We ran r2SCAN meta-GGA on tetragonal NiIn6 (P4/mmm) and found that its g(EF) is 0.48 per eV per atom.